Computed values

SevenNet-0 (machine-learned potential) run on (001) Co3PdNi surface [Cmcm, no. 63], film thickness 8.1 Å finished: surface energy = 1.61 J/m2
hybrid DFT (HSE06) run on RbKMgH4 [I4mm, no. 107], neutral potassium interstitial (K_i), 63-atom simulation cell finished: computed gap between filled and empty levels = 0.000 eV
MACE-MPA-0 (machine-learned potential) run on Sc2FeAl4Si2 [I4/mmm, no. 139], neutral argon at an interstitial site (Ar_i), 36-atom supercell, referenced to the pure elements finished: formation energy = -0.27 eV
WC run on Sr2Ti2O5 [P4/mmm, no. 123], neutral vacant titanium site (Va_Ti), 36-atom supercell, referenced to the pure elements (remark: doubtful: it includes the strain energy of another functional's geometry) finished: formation energy = 3.66 eV
hybrid DFT (HSE06) run on Cs2Ni3S4 [Fmmm, no. 69] finished: computed band gap = 2.43 eV
hybrid DFT (HSE06) run on (010) Ga5Ge surface [Cmmm, no. 65], film thickness 17.9 Å finished: density of states within about 0.2 eV of the Fermi level = 0.335 states/eV per atom
HISS run on HfNbCSn, slab model of the (10-10) surface, about 8 Å thick, with aluminum in place of the outermost tin finished: work function = 3.87 eV
DFT (r2SCAN) run on (100) Ta4CS5 surface [C2/m, no. 12], film thickness 14.6 Å finished: density of states within about 0.2 eV of the Fermi level = 0.244 states/eV per atom
DFT (r2SCAN) run on (100) Sc4CNO2 surface [I4/mmm, no. 139], film thickness 4.5 Å finished: mean distance to the nearest neighbour = 2.160 Å, distance between the film's outermost nuclei = 2.357 Å, shortest distance between two atoms = 2.135 Å
hybrid DFT (HSE06) run on CoAsS [Pca21] finished: computed smallest direct gap = 2.191 eV
DFT (r2SCAN) run on AcGaF6 [R-3m, no. 166] finished: mean electron effective mass = 0.48 m_e
hybrid DFT (HSE06) run on SrWO4, slab model of the (010) surface, slab thickness of about 12 Å, indexed in the ordered cell, O atoms nearest the surface replaced with Se finished: computed smallest direct gap = 2.107 eV